{"formula": "Th3O4Se2", "sg": "I4/mmm", "xc": "DFT-r2SCAN", "net magnetization [Bohr magnetons per atom]": 0.0}
{"formula": "LiNb2O4", "sg": "P-3m1", "xc": "DFT-r2SCAN", "net magnetization [Bohr magnetons per atom]": 0.0}
{"formula": "TiNbC2", "sg": "P4/mmm", "xc": "DFT-r2SCAN", "net magnetization [Bohr magnetons per atom]": 0.0}
{"formula": "Pt2Y2Gd3Sb", "sg": "I-42m", "xc": "DFT-r2SCAN", "remark": "the magnetic order is undecided", "net magnetization [Bohr magnetons per atom]": 2.8}
{"formula": "osmium digermanide (OsGe2)", "sg": "C2/m", "xc": "r2SCAN+rVV10", "net magnetization [Bohr magnetons per atom]": 0.0}
{"formula": "Li2Rb2SiO4", "sg": "P-1", "xc": "DFT-r2SCAN", "net magnetization [Bohr magnetons per atom]": 0.0}
{"formula": "Cd3LaP3", "sg": "P63/mmc", "xc": "r2SCAN+rVV10", "net magnetization [Bohr magnetons per atom]": 0.0}
{"formula": "triuranium disilicide (U3Si2)", "sg": "P4/mbm", "xc": "DFT-r2SCAN", "net magnetization [Bohr magnetons per atom]": 0.0}
{"formula": "GaPdY", "sg": "Pnma", "xc": "DFT-r2SCAN", "net magnetization [Bohr magnetons per atom]": 0.0}
{"formula": "Ni3Nb4Si4", "sg": "Pm", "xc": "DFT-r2SCAN", "net magnetization [Bohr magnetons per atom]": 0.0}
{"formula": "β-PbLi", "sg": "Pm-3m", "xc": "r2SCAN+rVV10", "net magnetization [Bohr magnetons per atom]": 0.0}
{"formula": "AlCoFeSi", "sg": "F-43m", "xc": "DFT-r2SCAN", "net magnetization [Bohr magnetons per atom]": 0.0}
{"formula": "Mo2SeS3", "sg": "P3m1", "xc": "r2SCAN+D4", "net magnetization [Bohr magnetons per atom]": 0.0}
{"formula": "TlSc2InS4", "sg": "P-6m2", "xc": "r2SCAN+rVV10", "net magnetization [Bohr magnetons per atom]": 0.0}
{"formula": "AuPbSe3", "sg": "I4/mcm", "xc": "r2SCAN+rVV10", "net magnetization [Bohr magnetons per atom]": 0.0}
{"formula": "Zn2Pr4P2O5", "sg": "Cmce", "xc": "DFT-r2SCAN", "remark": "4f moments left out", "net magnetization [Bohr magnetons per atom]": 0.0}
{"formula": "Pt8In2Po", "sg": "P4/mmm", "xc": "DFT-r2SCAN", "net magnetization [Bohr magnetons per atom]": 0.0}
{"formula": "PbSc3O", "sg": "Pm-3m", "xc": "DFT-r2SCAN", "net magnetization [Bohr magnetons per atom]": 0.0}
{"formula": "Al3NiCo2", "sg": "Cmcm", "xc": "DFT-r2SCAN", "remark": "the magnetic order is undecided", "net magnetization [Bohr magnetons per atom]": 0.3}
{"formula": "Ba3Ir2Ga2", "sg": "C2/m", "xc": "DFT-r2SCAN", "net magnetization [Bohr magnetons per atom]": 0.0}
{"formula": "CrInO4Cl", "sg": "P4/n", "xc": "r2SCAN+rVV10", "net magnetization [Bohr magnetons per atom]": 0.0}
{"formula": "Ti2W3CuC4", "sg": "P-6m2", "xc": "DFT-r2SCAN", "net magnetization [Bohr magnetons per atom]": 0.0}
{"formula": "CrErSr3O6", "sg": "R-3c", "xc": "DFT-r2SCAN", "remark": "4f moments left out", "net magnetization [Bohr magnetons per atom]": 0.0}
{"formula": "Sn17GeSe36", "sg": "P-3m1", "xc": "r2SCAN+rVV10", "net magnetization [Bohr magnetons per atom]": 0.0}
{"formula": "K2VO2(PO4)", "sg": "Pc", "xc": "DFT-r2SCAN", "net magnetization [Bohr magnetons per atom]": 0.0}
{"formula": "Ca3PCl3", "sg": "Pm-3m", "xc": "r2SCAN+rVV10", "net magnetization [Bohr magnetons per atom]": 0.0}
{"formula": "LaSmThAl6", "sg": "R3m", "xc": "DFT-r2SCAN", "remark": "4f moments left out", "net magnetization [Bohr magnetons per atom]": 0.0}
{"formula": "InAuBa", "sg": "Pnma", "xc": "DFT-r2SCAN", "net magnetization [Bohr magnetons per atom]": 0.0}
{"formula": "Co2Pr2B2Cl", "sg": "I4/mmm", "xc": "DFT-r2SCAN", "remark": "4f moments left out", "net magnetization [Bohr magnetons per atom]": 0.0}
{"formula": "Mg3Na4Sb2O10", "sg": "C2", "xc": "DFT-r2SCAN", "net magnetization [Bohr magnetons per atom]": 0.0}
{"formula": "Cu5K2Te5", "sg": "Cmcm", "xc": "r2SCAN+rVV10", "net magnetization [Bohr magnetons per atom]": 0.0}
{"formula": "AlZrAu2", "sg": "Fm-3m", "xc": "DFT-r2SCAN", "net magnetization [Bohr magnetons per atom]": 0.0}